First-principles data

| Compound | Method | Remark | Energy at the step's foot relative to the terrace [eV] |
|---|---|---|---|
| lone Cr adatom at a square-microfaceted A step on Rh(111) | RPBE | - | -0.885 |
| individual Ni adatom at the Cu(111) B-step with triangular microfacets | PBEsol | - | -0.895 |
| lone Mn adatom at a square-microfaceted A step on Pt(111) | RPBE | - | -0.835 |
| lone Nb adatom at a square-microfaceted A step on Ag(111) | PBEsol | the adatom is metastable, as it's lower once it enters or rearranges the surface | -0.990 |
| a single Ni adatom at an A step (with a square microfacet) of Hf(0001) | r2SCAN+rVV10 | the slab's magnetism may be an artefact | -0.772 |
| lone Al adatom at a square-microfaceted A step on Au(111) | PBEsol | the adatom is metastable, as it's lower once it enters or rearranges the surface | -0.955 |
| Ru monomer at a triangular-microfacet B step of Ru(0001) with every third edge atom replaced by Ta | r2SCAN+rVV10 | the program warned about an electronic state; the slab's magnetism may be an artefact; the added element's arrangement is assumed | -0.633 |
| lone Al adatom at a square-microfaceted A step on Pd(111) | RPBE | the adatom is metastable, as it's lower once it enters or rearranges the surface; the slab's magnetism may be an artefact | -1.009 |